Simulation summary

Crystal  Space group  Theory  ΔEf [eV/atom]
TlGaGeF6  C2  r2SCAN  -2.41
CoCe6Br10  P-1  r2SCAN+rVV10  -1.75
GdRa2SbO6  Fm-3m  r2SCAN  -2.84
RhCeSb  Pnma  r2SCAN  -1.09
Sc3ZrCu8  P3m1  r2SCAN  -0.20
Cs2H2SiP4O14  P-1  r2SCAN  -2.32
Sc2CrGa3  P63/mmc  r2SCAN  -0.53
K4AgPu3O12  C2/m  r2SCAN+U  -2.30
In5Pd6Sc  Cmmm  r2SCAN  -0.67
Tl3SCl  C2/m  r2SCAN+rVV10  -0.68
Sc5Mg2Rh2Ag  P4/mbm  r2SCAN  -0.46
CuGdPbS3  Cmcm  r2SCAN  -1.28
Ga2Th3  P4/mbm  r2SCAN  -0.46
ordered Zr0.5Ti0.5  Pnma  r2SCAN  0.06
Sc4C2Se  Cmcm  r2SCAN  -1.03
Y4Ga5Ge2  P2/m  r2SCAN  -0.71
InZrMg2  P4/mmm  r2SCAN  -0.26
NiCo2Fe6Y3  R-3m  r2SCAN  -0.07
Y2Ir4CuSi3  P-4m2  r2SCAN  -0.99
Sn3Ni4MgY2  P-4m2  r2SCAN  -0.46
SnGa4La5Sb10  P1  r2SCAN+rVV10  -0.83
InKRb2F6  I4/m  r2SCAN  -2.99
C16H28N2O16S2  P-1  r2SCAN+rVV10  -0.66
Ni2CuF6  P42/mnm  r2SCAN+U  -2.15